formula; theory; result
Mo Σ3(111) grain boundary with O at interstitial site 3 (2-fold supercell); r2SCAN (CP2K, on a learned potential's structure, mesh ang: 28, transmission mesh ang: 130); area-specific resistance (ASR) 0.918 fΩ m²
a Σ7(123) grain boundary in W with O in hole 1; DFT (r2SCAN); "grain boundary excess volume 0.436 angstrom; area-specific resistance (ASR) 1.467 fΩ m²"
antimony replacing silicon at site 2 (surrounded by 1 Ti and 4 Si) in atomic plane 2 of sample 7 of an amorphous Ti0.50Si0.50 contact on silicon; DFT (r2SCAN); "volume change on adding the dopant 9.56 Å^3; remaining energy difference once the dopant is removed 0.013 eV; unsigned residual change in volume following dopant removal 2.0 Å^3"
a (10-14) grain boundary in Ru with S in hole 1; LDA (Quantum ESPRESSO, on a learned potential's structure); "segregation energy per defect -2.71 eV; interfacial energy of the grain boundary 0.45 J/m²"
oxygen diffusion step along Si³⁺-AlH-Ge, with AlH in place of the bridging oxygen and germanium in place of the other Si³⁺, at the model D interface between (110) silicon and SiO2 (crossing 13, Si-O-Si bond angle of 137°); HSE06 (CP2K, on relaxed structures, arrangements: 3); energy change ΔE of the diffusion jump 1.71 eV
oxygen on W(110) at -2% strain; HSE06 (our DFT code, free layers: 2, layers: 4); "energy of adsorption of oxygen at 1/4 ML surface coverage -4.13 eV; differential O adsorption energy from 1/4 to 1/2 ML -4.10 eV; adsorption-induced work-function shift ΔΦ at θ = 1/4 ML -0.17 eV"
B hopping along Si⁰-Si³⁺-O at a Si(110)/SiO2 interface, model E (entry 1: Si-Si 2.34 Å, Si-O-Si 115°) at -3.0% strain with charge +1; hybrid DFT (HSE06); "energy change ΔE of the diffusion jump -0.540 eV; migration energy barrier 1.24 eV"
a-SiO2 model C with Na migrating around site 1 along O-Si(IV)-O (Si-O-Si = 109° and 131°); hybrid DFT (HSE06); formation energy with respect to the atom in crystalline silicon -1.37 eV